Simulation summary

With GGA-PBEsol, we obtain for Y5SiTe5 (#12) a density of states within about 0.4 eV of the Fermi level of 0.236 states/eV per atom.
Calculations on the Te_Se defect (8-fold site) in CmSe2 (#129) (1/16 substitution) with GGA-PBEsol yield a net spin moment of the cell of 54.99 μB and a largest spin moment on one atom of 6.657 μB.
With HSE, we obtain for SrGeF(11-20) surface (#166) (4.1 Å thick film) a calculated band gap of 1.19 eV.
Calculations on the Cu_Ru defect in Ru2SrSiP (#107) (1/10 substitution) with vdW-DF2 yield a density of states within about 0.4 eV of the Fermi level of 0.375 states/eV per atom.
Calculations on tetraarsenic triselenide (#166) with M11 (remark: doubtful: the k-points may have missed a band edge, or a crossing of bands) yield a calculated widest gap near the Fermi level of 1.746 eV and a calculated gap between filled and empty levels of 1.746 eV.
Calculations on Zn2SrK2S4 (#12) with GGA-PBEsol yield a hole mass (harmonic mean over directions) of 0.880 m_e, a shear modulus (Hill average) of 14.39 GPa, a Young's modulus (Hill average) of 36.15 GPa, a Poisson's ratio (Hill average) of 0.256 and a longitudinal speed of sound in a polycrystal of 3.725 km/s.
Calculations on Al2Ga3InP6(1 0 0) surface (#5) (11.7 Å thick film) with r²SCAN yield an ionization potential of 5.70 eV.
With HSE, we obtain for the neutral V_In defect (site 2 of 2) in In3La9C2 (#164) (28-atom supercell) a density of states within about 0.4 eV of the Fermi level of 0.684 states/eV per atom.